DFT results

Compound; System; Theory; Result
pristine Ru(0001); "reaction HexSH → C6H13S* + H* (by C-H scission; HexSH = hexanethiol), 1.01 nm² surface unit cell"; r2SCAN+rVV10; "Bader charge on the reacting Ru atom in the transition state 0.06 e; Bader charge on the reacting C atom in the transition state -0.22 e; Bader charge on the reacting H atom in the transition state 0.00 e"
bare W(110); reaction Ru(dmbd)(CO)3 → Ru(dmbd)(CO)2* + CO* (Ru(dmbd)(CO)3 = tricarbonyl(2,3-dimethylbutadiene)ruthenium), 1.13 nm² cell; r2SCAN+rVV10; "Bader charge on the reacting Ru atom in the transition state 0.60 e; Bader charge on the reacting C atom in the transition state 0.25 e"